Calculated properties

With r²SCAN+rVV10, we obtain for C16H14FeN6S4 in P-1, #2 a K0 of 18 GPa.
With DFT-r2SCAN, we obtain for silver hexafluoroarsenate in P-31c, #163 a K0 of 16 GPa.
Calculations on rhombohedral chromium(III) chloride with r²SCAN+U+rVV10 yield a K0 of 24 GPa.
Calculations on Sc2CuAu in Fm-3m, #225 with DFT-r2SCAN yield a K0 of 108 GPa.